{"formula": "Co", "sg": "Fm-3m", "case": "(111) surface, 10.2 Å film", "xc": "PBE", "work function φ [eV]": 5.0, "experiment": "Co (fcc, Fm-3m): work function = 5 eV"}
{"formula": "BCoFe", "sg": "Ima2", "xc": "PBEsol", "mean density of states in a window of roughly ±0.2 eV centred on EF [states/eV per atom]": 0.719, "spin polarization P close to the Fermi level [%]": -22.33, "maximum local spin moment [Bohr magnetons]": 1.978}
{"formula": "WMoS3Te", "sg": "P3m1", "xc": "HSE06@PBE", "theoretical largest energy gap near the Fermi level [eV]": 1.078, "theoretical energy separation between the highest filled and lowest empty states [eV]": 1.078}
{"formula": "wurtzite BP", "sg": "P63mc", "case": "(11-20) surface, 4.7 Å film", "xc": "PBE+D3(BJ)", "electron affinity [eV]": 5.6}